First-principles data

ScTi3O6 in R3 | DFT (r2SCAN) (remark: the magnetic order is undecided) | largest atomic moment: 0.78 μB | magnetisation: 0.32 T | size of the spin polarisation at Fermi level: 98 % | lead of parallel spins over the best other order: 3 meV per magnetic atom
LiCrSiO4 in Imma | r²SCAN+U | density: 3.91 g/cm³ | energy above competing phases: 54 meV/atom